First-principles data

PBEsol on rescaled r²SCAN geometries gives a free-standing [100] nanowire (d = 1.2 nm) of tantalum phosphide in I4$_1$md (24 atoms per repeat, as Ta12P12, 300 K, current along the wire) (remark: not checked against measurements; functionals differ widely on its moments; another spin state competes) a (σ/τ)/(σ/τ)_bulk at equal constant τ of 4.00 and a percentage of ballistic conductance carried by majority-spin electrons of 58 %.